First-principles data

crystal; symmetry; method; remark; highest Γ-point phonon frequency [cm^-1]
Ag2BiGaTe4; I-4; DFT-r2SCAN; without LO-TO splitting; 186